Calculated properties

Calculations on a neutral Ge vacancy defect (Vac_Ge) (site 2 of 2) in a sheet of GeAsSe (24-atom supercell, elemental reference states) with GGA-PBE yield an E_form of 2.3 eV.